{"formula": "tantalum disulphide", "case": "2D sheet, parallel bilayer, S-on-Ta stacking", "xc": "GGA-PBE", "work function [eV]": 5.08}